Within DFT-PBE, Al3NPAs in P3m1 (+1% biaxial strain in the (0001) plane) is found to have a strain energy of 1.913 meV atom⁻¹ and an average in-plane stress (tensile positive) of 1.750 GPa.

Within rev-vdW-DF2, hexabromodisilane in C2/m (+1.12% shear deformation between [100] and [010]) is found to have a strain energy of 0.094 meV atom⁻¹ and a tangential stress of 0.078 GPa.

Within DFT-PBEsol, Sn2GeTe3 in P-3m1 (+3.6% shear strain between [1-100] and [0001]) is found to have a strain energy of 6.783 meV atom⁻¹ and a tangential stress of 2.053 GPa.

bcc Fe in Im-3m (+1.5% uniaxial strain along [110]) was studied in MEAM (force field), where its strain energy equals 1.899 meV atom⁻¹ and its uniaxial tensile stress (negative in compression) equals 3.453 GPa.

Within MACE-MPA-0 (machine-learned potential), FeCo₃ in P4/mmm (ε_biax = +1% in the (001) plane) (remark: doubtful: it relaxed to a cell whose proportions differ from the given one's by over 8%) is found to have a strain energy of 0.488 meV atom⁻¹ and an average in-plane stress (tensile positive) of 0.650 GPa.

Within PET-MAD-S 1.6+D3(BJ) (machine-learned potential), disilicon dinitride oxide in Cmc2₁ (-1% uniaxial strain parallel to [100]) is found to have a strain energy of 0.996 meV atom⁻¹ and a uniaxial tensile stress (negative in compression) of -2.713 GPa.

ordered Zr₀.₅Ti₀.₅O₂ in P2/c (ε_biax = +1% in the (010) plane) was studied in MACE-MPA-0 (machine-learned potential), where its strain energy equals 1.645 meV atom⁻¹ and its average in-plane stress (tensile positive) equals 1.967 GPa.

Zr₄TaNbMo₂N₈ in Fmm2 ((001) plane strained biaxially by +3%, remaining dimensions unchanged) was studied in PET-MAD-S 1.6 (machine-learned potential), where its strain energy equals 37.44 meV atom⁻¹ and its average in-plane stress (tensile positive) equals 17.57 GPa.

Within DFT (LDA), Rb2Au2I5Cl in Cm (-3% biaxial strain in the (100) plane) is found to have a strain energy of 13.33 meV atom⁻¹ and an average in-plane stress (tensile positive) of -2.219 GPa.

niobium phosphide in I4₁md ((110) plane strained biaxially by -3%, remaining dimensions unchanged) was studied in PET-OMat-S (machine-learned potential), where its strain energy equals 44.36 meV atom⁻¹ and its average in-plane stress (tensile positive) equals -15.87 GPa.

InGa2P3 in Imm2 (-2% biaxial strain in the (001) plane) was studied in GFN1-xTB (tight binding), where its strain energy equals 6.209 meV atom⁻¹ and its average in-plane stress (tensile positive) equals -2.175 GPa.

ordered Al₀.₇₅Ga₀.₂₅P in P-43m (ε_biax = +1.6% in the (111) plane) was studied in PET-OMat-S (machine-learned potential), where its strain energy equals 5.969 meV atom⁻¹ and its average in-plane stress (tensile positive) equals 2.788 GPa.

Ni₃Cu₃Sn₂ in Pmm2 (+0.5% uniaxial strain parallel to [001]) was studied in MACE-MPA-0 (machine-learned potential), where its strain energy equals 0.122 meV atom⁻¹ and its uniaxial tensile stress (negative in compression) equals 0.580 GPa.

Within DFT-PBE, YInGa2O6 in Cm (-2.4% uniaxial strain along [100]) is found to have a strain energy of 2.808 meV atom⁻¹ and a uniaxial tensile stress (negative in compression) of -2.729 GPa.

SrCaTi₂O₆ in P4mm (ε_biax = +3.6% in the (001) plane) was studied in rigid-ion Morse (force field) (remark: doubtful), where its strain energy equals 23.93 meV atom⁻¹ and its average in-plane stress (tensile positive) equals 8.540 GPa.

Within PBE+D3(BJ), In₂GaAlO₆ in P-6m2 ((0001) plane strained biaxially by +3.6%, remaining dimensions unchanged) is found to have a strain energy of 34.33 meV atom⁻¹ and an average in-plane stress (tensile positive) of 11.93 GPa.